Compound & Space group & Functional & Crystal density [g/cm^3] & Decomposition energy ΔE$_d$ (compound minus competing phases) [meV/atom] & E$_{coh}$ [eV/atom] \\
\hline
As$_2$O$_2$Cl$_6$ & P2$_1$/c & r²SCAN+rVV10 & 2.85 & -3 & 2.81 \\